AlTi3O in Cmcm, no. 63 by DFT (PBEsol) => elastic-constant Debye temperature TD 602.0 K
InPt5Ge in P4/mmm, no. 123 by HISS => mean density of states in a window of roughly ±0.4 eV centred on EF 0.300 states/eV per atom
NiK3O2 in P4_12_12, no. 92 by hybrid DFT (HSE06) => calculated maximum gap around the Fermi energy 2.693 eV, calculated energy separation between the highest filled and lowest empty states 2.693 eV, maximum site-projected spin moment 0.932 μ_B
CdMgSTe in R3m, no. 160, (11-20) surface plane, 8.6 Å thick film by hybrid DFT (HSE06) => surface energy σ 0.3 J/m^2
Zr2InN in P63/mmc by DFT (r2SCAN) => cell parameter a 3.290 Å, cell length c 14.92 Å; vs experimental value: a = 3.27, c = 14.83 Å (MAX phase)
Ir2Y5 in C2/c, no. 15, (001) surface plane, 10.6 Å thick film by DFT (LDA) => calculated band gap 0.0 eV
TiNbRu2 in P4/mmm, Ta substituting for Nb, 1 in 8 by DFT (PBEsol) => substitution energy -0.2 eV
Mo4Nb in Fmmm, no. 69, (010) surface plane, 6.7 Å thick film by r2SCAN+SOC => mean density of states in a window of roughly ±0.2 eV centred on EF 0.887 states/eV per atom
IrCo2Ga in F-43m, Zn substituting for Co (next to 4 Co and 4 Ir), 1 in 16 by PBEsol+DMFT => largest local d moment surviving at long times in the paramagnet 1.789 μ_B, largest instantaneous d-shell magnetic moment 1.983 μ_B
Ga5Ge in Cmmm, no. 65, (010) surface plane, 11.9 Å thick film by hybrid DFT (HSE06) (remark: doubtful: it includes the strain energy of another functional's geometry) => surface energy σ 0.5 J/m^2
BiGaZn in F-43m, no. 216, (110) surface plane, 18.6 Å thick film by hybrid DFT (HSE06) => calculated band gap 0.0 eV
SnMn2F6 in P-31m, no. 162, (11-20) surface plane, 5.5 Å thick film by PBEsol+DMFT => calculated band gap 5.4 eV
Ga3Al3S6Te2Se in Cm, no. 8 by DFT (r2SCAN) => formation energy from the elements -0.8 eV/atom
Ni5Sn in Cmmm, (100) surface, 3.7 Å film by MACE-MPA-0 (machine-learned potential) => surface energy σ 1.7 J/m^2
CrLaS3 in Pnma, no. 62, (010) surface plane, 7.5 Å thick film by r2SCAN+rVV10 => ionisation energy 5.4 eV
Ag2Pd5Te in I4mm, no. 107, point defect V_Te^{×}, supercell of 32 atoms by DFT (r2SCAN) => mean outward NN displacement Δr around the defect -0.022 Å, largest host-atom relaxation distance 0.129 Å
Co in Fm-3m, (111) surface, 14.0 Å film by TM (remark: doubtful: it includes the strain energy of another functional's geometry) => surface energy σ 2.8 J/m^2; vs experimental value: Co (Fm-3m): mean surface energy 2.282 J/m² (high temperature, near melting point)
ZnRuMnV in F-43m, no. 216, (110) surface plane, 4.2 Å thick film by DFT (r2SCAN) (remark: doubtful) => mean density of states in a window of roughly ±0.2 eV centred on EF 0.585 states/eV per atom, degree of spin polarisation around EF -31.36 %, maximum site-projected spin moment 3.884 μ_B
SnAg2MgTe2Se2 in Fmm2, no. 42 by hybrid DFT (HSE06) => formation energy from the elements -0.5 eV/atom
ZnMg2N2 in I4/mmm, no. 139, (110) surface plane, 8.8 Å thick film by HSE03 => calculated minimum direct band gap 1.872 eV
chalcopyrite copper aluminum disulfide in I-42d, no. 122, point defect Pt_Cu, on 1 of 8 sublattice sites by hybrid DFT (HSE06) (remark: doubtful: it includes the strain energy of another functional's geometry) => substitution energy 2.1 eV
CaAgRhH6 in F-43m, Na substituting for Ca, 1 in 8 by DFT (r2SCAN) (remark: doubtful: the moment doesn't fit the electron count, so bands are partly filled on this k-mesh) => calculated maximum gap around the Fermi energy 2.563 eV, calculated energy separation between the highest filled and lowest empty states 0.000 eV
Sc3SeS2 in Immm, no. 71, point defect V_Se^{×}, 30-atom cell, chemical potentials of the pure elements by hybrid DFT (HSE06) (remark: doubtful: it includes the strain energy of another functional's geometry) => ΔEf 3.6 eV
AlPdZrLi in F-43m, no. 216, point defect Be_Li, on 1 of 8 sublattice sites by optB88-vdW (remark: doubtful: it includes the strain energy of another functional's geometry) => substitution energy 0.7 eV
HfZr2N3 in P21/m by DFT (r2SCAN) => bulk modulus 267 GPa
AgBaSF in P4/nmm, no. 129, (100) surface plane, 12.6 Å thick film by BEEF-vdW => calculated minimum direct band gap 1.422 eV
CsK3Cu2P2 in Pm, neutral K vacancy (next to 2 Cs, 4 Cu, 5 K and 4 P), 32-atom cell, from the pure elements by MACE-MPA-0 (machine-learned potential) => ΔEf 0.1 eV
Hf2Zr4TiN7 in Cm by DFT (r2SCAN) => cell parameter a 5.546 Å, b lattice parameter 3.202 Å, cell length c 18.35 Å
Nb2CuCS2 in P3m1, neutral Cu-on-Nb antisite (3-fold site), 24-atom cell, from the pure elements by r2SCAN+SOC => ΔEf 3.5 eV
perovskite YGaO3 in Pnma, Cd substituting for Y, 1 in 8 by PET-OMat-S (machine-learned potential) => substitution energy 7.0 eV
HfSeH2 in R-3m, no. 166, 2D sheet, 3-layer by HSE06+D3 => ionisation energy 5.9 eV
V3Rh5 in Amm2, neutral Rh vacancy (site 3 of 3), 32-atom cell, Rh-rich by AM05 (remark: doubtful: it includes the strain energy of another functional's geometry) => ΔEf 3.2 eV